Calculated properties

Within r²SCAN ΔSCF, a metal with a share of the trapped electrons at interstitial H (charge -1; with two electrons trapped on metals) in amorphous InGaZnO4 generated with a cooling rate of 270 K/ps (remark: not checked against measurements; a learned potential made the glass; without the cell's charged background, about 0.2 eV higher per unit of positive charge; most sites may ionize in a larger cell; some sites include a lasting rearrangement of the glass; most sites are probably less stable than at charge +1) is found to have a mean shift in Zn 2p core-electron binding energy (ΔCEBE) across 7 sites where the atom is zinc, measured from that element's average in the defect-free film of -0.21 eV, a lowest shift in Zn 2p core-electron binding energy (ΔCEBE) among 7 zinc sites, measured from the zinc mean in the defect-free film of -0.59 eV and an E_b(Zn 2p, highest of 7 Zn sites) − E_b(Zn 2p, defect-free film mean) of 0.40 eV.
Within r²SCAN ΔSCF, a Zn atom (neighbours O at 1.91, 1.92, 1.94 and 2.04 Å; nearest metal Zn at 2.86 Å; 2.08 Å from the defect) at an O vacancy (charge +2; the missing O was bonded to 3 In and 1 Zn; nearest metals Zn at 2.1 Å, In at 2.2 Å, In at 2.8 Å, In at 2.9 Å and Ga at 3.1 Å) in amorphous indium gallium zinc oxide with an atomic ratio of In:Ga:Zn = 2:1:1 (remark: not checked against measurements; a learned potential made the glass; includes a lasting rearrangement of the glass; without the cell's charged background, about 0.2 eV higher per unit of positive charge) is found to have an E_B(Zn 2p) − ⟨E_B(Zn 2p, defect-free film)⟩ of 0.43 eV.
A Zn atom (with a share of the trapped electrons; neighbours O at 2.00, 2.01 and 2.28 Å; nearest metal Zn at 2.59 Å; 1.69 Å from the defect) at an O vacancy (charge 0; the missing O was bonded to 1 In and 3 Zn; nearest metals Zn at 1.7 Å, Zn at 1.9 Å, In at 2.2 Å, Zn at 2.4 Å and Zn at 3.1 Å) in non-crystalline In-Zn oxide of metal composition In:Zn = 1:3 was studied in r²SCAN ΔSCF (remark: not checked against measurements; a learned potential made the glass; it may ionize in a larger cell), where its E_B(Zn 2p) − ⟨E_B(Zn 2p, defect-free film)⟩ equals -0.05 eV.
Within r²SCAN ΔSCF, a defect pair of a Zn dopant on a Sn site and a N dopant on an O site in cassiterite (SnO2) (charge +3, atom: Zn with 4 O at 1.85 to 2.13 Å, part of the defect) (remark: such values missed their lab check, which had only other elements) is found to have a Zn 2p binding energy minus that of zinc substituting for tin in charge state -2 of 2.55 eV, an initial-state term of ΔE_B(Zn 2p) (reference: Zn on the Sn site, defect charge -2) of 3.00 eV and a final-state contribution to the Zn 2p core-level shift relative to Zn on the Sn site in charge state -2 of -0.45 eV.
A Zn atom (neighbours O at 1.95, 1.98, 2.05 and 2.07 Å; nearest metal In at 3.11 Å) in amorphous indium gallium zinc oxide with an atomic ratio of In:Ga:Zn = 1:3:6 (sample 3, generated by quenching, no defect introduced) was studied in r²SCAN ΔSCF (remark: not checked against measurements; a learned potential made the glass), where its E_B(Zn 2p) − ⟨E_B(Zn 2p, defect-free film)⟩ equals -0.25 eV.
Within r²SCAN ΔSCF, a Zn atom (with a share of the trapped electrons; neighbours O at 1.95, 1.98 and 1.98 Å; nearest metal Zn at 2.59 Å; 2.32 Å from the defect) at interstitial H (charge -1; as a hydroxyl; nearest metals Zn at 2.3 Å, Zn at 2.4 Å, Ga at 2.6 Å, Ga at 2.6 Å and Ga at 2.9 Å) in non-crystalline Ga-Zn oxide of metal composition Ga:Zn = 1:2 (remark: not checked against measurements; a learned potential made the glass; metals trap two of the electrons, and in HSE06 such forms are almost never as stable as charge +1; without the cell's charged background, about 0.2 eV higher per unit of positive charge) is found to have an E_B(Zn 2p) − ⟨E_B(Zn 2p, defect-free film)⟩ of 0.26 eV.
Within LAK ΔSCF on r²SCAN geometries, a Zn atom (neighbours O at 1.91, 1.98, 1.98 and 1.99 Å; nearest metal In at 2.86 Å) in amorphous indium gallium zinc oxide with an atomic ratio of In:Ga:Zn = 5:1:3 (sample 1, generated by quenching, no defect introduced) (remark: not checked against measurements; a learned potential made the glass) is found to have an E_B(Zn 2p) − ⟨E_B(Zn 2p, defect-free film)⟩ of -0.39 eV.
A Zn atom (bonded to 4 O at 1.96 to 2.04 Å; 1.9 Å from the defect's centre; 1.2 Å into the amorphous HfO2 from the interface) at an O vacancy with added 2 F (charge +2; 0.9 Å into the amorphous HfO2 from the interface) in a stack of amorphous InGaZnO4 capped with amorphous HfO2 was studied in PBEsol ΔSCF on HSE06 geometries (remark: atoms' shifts narrowly missed their lab check; one small model of the interface; includes a wider rearrangement of the stack; atoms move off their sites; the band offset between the layers probably has the wrong sign), where its Zn 2p BE shift (reference: mean peak position inside the amorphous InGaZnO4, defect absent) equals 0.17 eV, its initial-state Zn 2p CLS vs. the mean line of the defect-free a-InGaZnO4 interior equals 0.20 eV and its final-state term in ΔE_B(Zn 2p), taking the interior mean of the defect-free amorphous InGaZnO4 as zero equals -0.03 eV.
Within HSE06 ΔSCF on r²SCAN geometries, a Zn atom (with a share of the trapped electrons; neighbours O at 1.99, 2.00 and 2.06 Å; nearest metal Ga at 2.43 Å; 1.84 Å from the defect) at an O vacancy (charge 0; the missing O was bonded to 2 Ga and 1 Zn; nearest metals Ga at 1.4 Å, Zn at 1.8 Å, Ga at 2.1 Å, Ga at 3.3 Å and Zn at 3.3 Å) in non-crystalline Ga-Zn oxide of metal composition Ga:Zn = 1:1 (remark: not checked against measurements; a learned potential made the glass) is found to have an E_B(Zn 2p) − ⟨E_B(Zn 2p, defect-free film)⟩ of -0.03 eV.
Within HSE06 ΔSCF on r²SCAN geometries, a Zn atom (neighbours O at 1.87, 1.94, 1.94 and 2.08 Å; nearest metal Zn at 2.68 Å) in non-crystalline In-Zn oxide of metal composition In:Zn = 1:5 (sample 1, generated by quenching, no defect introduced) (remark: not checked against measurements; a learned potential made the glass) is found to have an E_B(Zn 2p) − ⟨E_B(Zn 2p, defect-free film)⟩ of -0.21 eV.
A Zn atom (neighbours O at 1.89, 1.92 and 1.92 Å; nearest metal Zn at 3.06 Å; 2.65 Å from the defect) at an O vacancy (charge +2; the missing O was bonded to 1 In and 3 Zn; nearest metals In at 2.3 Å, Zn at 2.4 Å, Zn at 2.5 Å, Zn at 2.7 Å and Zn at 3.3 Å) in amorphous In-Zn oxide (In:Zn = 1:2) was studied in r²SCAN ΔSCF (remark: not checked against measurements; a learned potential made the glass; without the cell's charged background, about 0.2 eV higher per unit of positive charge), where its E_B(Zn 2p) − ⟨E_B(Zn 2p, defect-free film)⟩ equals 0.65 eV.
Zn on Al's site next to a vacancy of O in α-Al2O3 (R-3c) (charge -1, atom: Zn with 4 O at 2.03 to 2.35 Å and 2 Al at 2.58 to 2.61 Å, part of the defect) was studied in HSE06 ΔSCF on r²SCAN geometries (remark: such values missed their lab check, which had only other elements), where its Zn 2p binding energy minus that of zinc substituting for aluminum in charge state -1 equals 0.28 eV.
Within HSE06 ΔSCF on r²SCAN geometries, a metal with a share of the trapped electrons at an O vacancy holding one H (charge -1; with two electrons trapped on metals) in amorphous indium gallium zinc oxide with an atomic ratio of In:Ga:Zn = 1:1:4 (remark: not checked against measurements; a learned potential made the glass; without the cell's charged background, about 0.2 eV higher per unit of positive charge; most sites may ionize in a larger cell; some sites include a lasting rearrangement of the glass; most sites are probably less stable than at charge +1) is found to have a Zn 2p BE shift vs. the defect-free film's Zn mean (average of the 3 sites with 2 O as bonded neighbors) of 0.10 eV and a Zn 2p BE shift vs. the defect-free film's Zn mean (average of the 6 sites with 3 O as bonded neighbors) of -0.09 eV.
A Zn atom (neighbours O at 1.91, 1.94 and 2.04 Å; H at 1.68 Å; nearest metal Zn at 2.72 Å; 1.68 Å from the defect) at an O vacancy holding one H (charge +1; as H on metal; the missing O was bonded to 1 In, 1 Ga and 2 Zn; nearest metals Zn at 2.0 Å, Zn at 2.0 Å, In at 2.2 Å, Ga at 2.5 Å and Zn at 3.4 Å) in amorphous indium gallium zinc oxide with an atomic ratio of In:Ga:Zn = 1:1:2 was studied in HSE06 ΔSCF on r²SCAN geometries (remark: not checked against measurements; a learned potential made the glass; without the cell's charged background, about 0.2 eV higher per unit of positive charge), where its E_B(Zn 2p) − ⟨E_B(Zn 2p, defect-free film)⟩ equals 0.45 eV.
Within HSE06 ΔSCF on r²SCAN geometries, a Zn atom (neighbours O at 1.87, 2.01, 2.03 and 2.12 Å; nearest metal Zn at 2.83 Å; 2.14 Å from the defect) at an O vacancy (charge +2; the missing O was bonded to 2 In and 1 Zn; nearest metals Zn at 2.1 Å, In at 2.4 Å, In at 2.4 Å, Zn at 3.0 Å and In at 3.3 Å) in amorphous indium gallium zinc oxide with an atomic ratio of In:Ga:Zn = 5:1:6 (remark: not checked against measurements; a learned potential made the glass; includes a lasting rearrangement of the glass; without the cell's charged background, about 0.2 eV higher per unit of positive charge) is found to have an E_B(Zn 2p) − ⟨E_B(Zn 2p, defect-free film)⟩ of 0.31 eV.
Within r²SCAN ΔSCF, a Zn atom (neighbours O at 1.93, 1.95, 1.97 and 1.98 Å; nearest metal In at 3.13 Å) in non-crystalline In-Zn oxide of metal composition In:Zn = 2:1 (sample 2, generated by quenching, no defect introduced) (remark: not checked against measurements; a learned potential made the glass) is found to have an E_B(Zn 2p) − ⟨E_B(Zn 2p, defect-free film)⟩ of -0.49 eV.